Calculated properties

## Hf8GeSi7 (space group P-1)
r²SCAN results
shear modulus: 99 GPa
Young's modulus: 246 GPa

## indium tellurate (In2TeO6) (space group P321)
Meep, on r2SCAN with the gap of HSE06 results
efficiency of a flat lens's zone at 532 nm: 24.6 %

## silver sulfide (Ag2S) (space group Cmcm)
PBEsol, with the gap widened to HSE06's results
electronic permittivity with the gap widened to HSE06's: 7.1
static permittivity with the gap widened to HSE06's: 9.2

## ScGaO3 (space group P63cm)
r²SCAN results
magnetic moment: 0.00 μB/atom

## AgIn2AsTe2 (space group I-4m2)
r2SCAN+rVV10 results
density: 5.84 g/cm³
energy above competing phases: 11 meV/atom
cohesive energy: 3.07 eV/atom

## Ac2BiTe (space group Pmmn)
r²SCAN results
spin polarisation of the current, negative for the minority spin: 0.00 %
lowest plasma frequency of any direction: 3.38 eV
highest plasma frequency of any direction: 3.98 eV
resistivity times mean free path: 26.8 10⁻¹⁶ Ω m²
resistivity times mean free path, along the best axis: 22.5 10⁻¹⁶ Ω m²
resistivity times mean free path, along the worst axis: 30.4 10⁻¹⁶ Ω m²

## AgHg2GaSe4 (space group I-42m)
HSE results
calculated band gap: 0.56 eV

## Y10Sn3Sb3 (space group P-62m)
r²SCAN results
bulk modulus: 68 GPa

## Zn3CrN4 (space group Pmn21)
PET-OMAD, Reuss's bound at 300 K, on a structure that the potential relaxed and DFT didn't results
Reuss bulk modulus at 300 K by a learned potential: 154.6 GPa

## ordered Hg0.8Zn0.2Se (space group R3m)
HSE results
calculated least direct gap: 0.11 eV

## Zr4SiC2 (space group Cmcm)
phonons alone in r2SCAN, at 300 K results
mean free path of electrons at 300 K in r2SCAN, with any correction for spin-orbit coupling: 4.3 nm
phonon-limited resistivity at 300 K in r2SCAN, with any correction for spin-orbit coupling: 47.42 μΩ cm

## SrLaZnRuO6 (space group Pc)
time-dependent r2SCAN results
main peak of electron energy loss by TDDFT: 31.0 eV

## AcAl3 (space group P63/mmc)
r²SCAN results
root-mean-square Fermi velocity: 5.58 10⁵ m/s

## TbNiGa (space group Pnma)
r²SCAN results
formation energy: -0.67 eV/atom

## nevskite (bismuth monoselenide) (space group P-3m1)
DFT-LDA results
formation energy: -0.30 eV/atom
observed: formation enthalpy = -44 kJ/mol (298.15 K, solution calorimetry)

## GeSeS (space group P21/c)
r2SCAN+D4 results
volume: 26.5 Å³/atom

## Sc3IrB7 (space group Cmcm)
r²SCAN results
volume: 10.2 Å³/atom

## SrIn2As2 (space group P63/mmc)
r²SCAN results
bulk modulus: 50 GPa

## Ti6IrGa (space group Pm-3)
a sum over the Fermi surface (r2SCAN on LDA's structure, without spin-orbit coupling) results
mean plasma frequency: 3.14 eV
lowest plasma frequency of any direction: 3.14 eV
highest plasma frequency of any direction: 3.14 eV
plasma frequency along a: 3.14 eV
plasma frequency along b: 3.14 eV
plasma frequency along c: 3.14 eV

## MnFe3Al4 (space group I4/mmm)
r2SCAN, with independent particles results
film's extinction coefficient k at 193 nm: 2.18
film's refractive index n at 193 nm: 2.08

## BaGeTeO6 (space group P312)
r²SCAN results
electronic permittivity: 3.24
lowest optical vibration at Γ: 93 cm⁻¹
highest vibration at Γ, with the longitudinal shift: 734 cm⁻¹

## HgCrO4 (space group Cmcm)
r²SCAN results
lattice thermal conductivity along a at 300 K by the Boltzmann equation in r2SCAN: 2.05 W/(m K)
lattice thermal conductivity along b at 300 K by the Boltzmann equation in r2SCAN: 1.12 W/(m K)
lattice thermal conductivity along c at 300 K by the Boltzmann equation in r2SCAN: 1.28 W/(m K)
free path beyond which half of the heat is carried at 300 K by the Boltzmann equation in r2SCAN: 4.0 nm
mean lattice thermal conductivity with one isotope of each element at 300 K by the Boltzmann equation in r2SCAN: 1.48 W/(m K)
share of the heat-carrying phonons' scattering that is by four-phonon collisions at 300 K by the Boltzmann equation in r2SCAN: 26.1 %

## Ba2Mn2Bi2O (space group P63/mmc)
r²SCAN results
magnetic moment: 0.00 μB/atom

## Nd2Ni2Ga (space group Immm)
r²SCAN results
remark: 4f moments left out
magnetic moment: 0.00 μB/atom

## Sc7Ni2Te2 (space group Imm2)
r2SCAN+rVV10 results
density: 4.87 g/cm³
energy above competing phases: 7 meV/atom
cohesive energy: 4.73 eV/atom
states at Fermi level: 0.74 per eV per atom

## Mg2NbN3 (space group C2/c)
strained cells' stresses (r2SCAN) results
longitudinal modulus, as AMSET was given it: 257 GPa

## rutile-type rhodium dioxide, treated as non-magnetic
r²SCAN results
calculated band gap: 0.00 eV

## Ho2Ir2Si (space group C2/c)
r²SCAN results
phonon-limited resistivity at 300 K along the best direction in r2SCAN: 62.81 μΩ cm

## Ti4N5 (space group I4/m)
r²SCAN results
resistivity at 300 K of a square wire 8 nm wide in r2SCAN, with any correction for spin-orbit coupling: 79.7 μΩ cm
Drude lifetime of the electrons at 300 K in r2SCAN, with any correction for spin-orbit coupling: 5.1 fs
phonon-limited resistivity at 77 K by Ziman's formula in r2SCAN, with any correction for spin-orbit coupling: 10.18 μΩ cm
plasma energy in r2SCAN, with any correction for spin-orbit coupling: 3.56 eV
rise of the phonon-limited resistivity with temperature at 300 K in r2SCAN, with any correction for spin-orbit coupling: 0.408 % per K
ratio of the highest to the lowest resistivity by direction: 1.33

## CaAu5Cd (space group I-4m2)
r²SCAN results
shear modulus: 22.6 GPa
Young's modulus: 63.2 GPa

## RbCu2TaTe4 (space group Ama2)
r²SCAN results
shear modulus: 9 GPa
Young's modulus: 24 GPa

## LaIrP (space group I41md)
r2SCAN, quasi-harmonic to first order results
mean linear thermal expansion at 300 K by r2SCAN: 8.5 10⁻⁶/K
mean linear thermal expansion from 300 to 1000 K by r2SCAN: 9.0 10⁻⁶/K
mean Grüneisen parameter at 300 K by r2SCAN: 1.78
thermal pressure coefficient at 300 K by r2SCAN: 3.42 MPa/K